Computed values

| crystal | space group | system | theory | cell volume per atom [A^3/atom] |
|---|---|---|---|---|
| monoclinic Ge2Sb2SeSTe3 | Cm | at a pressure of 8 GPa | GGA-PBEsol | 24.0 |